Computed values

## hydrolysis of the Si–H bond of the silicon cluster model SiH(SiH3)2-H in water, 4 further explicit waters, in pure water, associative path
LC-ωPBE-D3(BJ)/SMD//B3LYP-D4 results
remark: this method missed its lab check; the change with temperature is unreliable
log₁₀(k_TST/s⁻¹) per bond (pure H₂O, 80 °C): -6.7
log₁₀(k_TST/s⁻¹) per bond (pure H₂O, 160 °C): -4.8

## aqueous Ge-Si scission with NH2O⁻ as the etching species (GeH2(SiH3)-SiH3 cluster for SiGe), 3 further explicit waters, etchant at 1 mol/L, direct path with no adduct
PBE0-D3(BJ)/SMD//B3LYP-D4 results
remark: this method missed its lab check; the change with temperature is unreliable; ωB97M-V's barriers for Ge and SiGe are far above those from measured etch rates
log10 of the Eyring rate constant per bond (s⁻¹) at 80 °C and 1 M etchant: -8.3

## aqueous cleavage of the Zn-O bond of Zn(OH)(H2O)2-OZn(OH)(H2O)2 (a cluster model of an oxide of In, Ga, Zn or Sn, such as IGZO or ITO) by HO2⁻ (keeping its O-O bond), 3 further explicit waters, etchant at 1 mol/L, a path on which the metal first binds the new group
ωB97M-V/C-PCM//B3LYP-D4 results
remark: this method missed its lab check; the change with temperature is unreliable; the metal has fewer neighbors than in many solids, so may react far more easily than its film; the metal may hold too few waters; ωB97M-V's barriers on metals are below measured ones; forms with a further bridge, which can be much lower, were left out
log10 of the Eyring rate constant per bond (s⁻¹) at 80 °C and 1 M etchant: 8.5

## H2PO4⁻-mediated Si–N bond breaking in the Si(NH2)3-NH2 cluster model of silicon nitride in water, 3 further explicit waters, etchant at 1 mol/L, associative path
r²SCAN-D4/SMD//B3LYP-D4 results
remark: this method missed its lab check; the change with temperature is unreliable; ωB97M-V's Si-N barriers are far below those from measured etch rates
log10 of the Eyring rate constant per bond (s⁻¹) at 80 °C and 1 M etchant: 7.6
log10 of the Eyring rate constant per bond (s⁻¹) at 160 °C and 1 M etchant: 6.8

## the aqueous cleavage of the Al-N bond of Al(OH)2(H2O)-NHAl(OH)2(H2O) (a cluster model of AlN) by OH⁻, 3 further explicit waters, etchant at 1 mol/L, hydrolysis
r²SCAN-D4/SMD//B3LYP-D4 results
remark: this method missed its lab check; the change with temperature is unreliable; the metal has fewer neighbors than in many solids, so may react far more easily than its film; the metal may hold too few waters; ωB97M-V's barriers on metals are below measured ones; forms with a further bridge, which can be much lower, were left out
log10 of the Eyring rate constant per bond (s⁻¹) at 80 °C and 1 M etchant: 6.0

## H3O⁺-assisted cleavage of the Si–O bond by HF in water for the Si(OSiH3)(OH)2-OSiH3 cluster model of SiO2, 3 further explicit waters, etchant at 1 mol/L, its parts already together, associative path
ωB97M-V/C-PCM//B3LYP-D4 results
remark: this method missed its lab check; the change with temperature is unreliable
log10 of the Eyring rate constant per bond (s⁻¹) at 80 °C and 1 M preassociated etchant: -0.5

## reaction of the F⁻ anion with the silicon nitride model compound SiF3-NHSiH3 to break the Si–N bond under aqueous conditions, no further explicit waters, etchant at 1 mol/L, associative path
LC-ωPBE-D3(BJ)/SMD//B3LYP-D4 results
remark: this method missed its lab check; the change with temperature is unreliable; rough, as its top isn't a saddle; with so few waters the separated reactants lie too high, so the etchant seems too reactive; ωB97M-V's Si-N barriers are far below those from measured etch rates
log10 of the Eyring rate constant per bond (s⁻¹) at 80 °C and 1 M etchant: -21.8

## aqueous-phase reaction of HF2⁻ with Si(OSiH3)3-Cl (a cluster representing SiO2 with residual chlorine) that breaks the Si–Cl bond, 3 further explicit waters, etchant at 1 mol/L, associative path
r²SCAN-D4/SMD//B3LYP-D4 results
remark: this method missed its lab check; the change with temperature is unreliable
log10 of the Eyring rate constant per bond (s⁻¹) at 80 °C and 1 M etchant: 5.6